Calculated properties

formula & functional & remark & adatom binding energy relative to the free atom (negative = bound) [eV] \\
\hline
Ag adatom on bare RuAl(110) & RPBE & the same calculation in r2SCAN+rVV10 missed its lab check on metal adatoms & -1.997 \\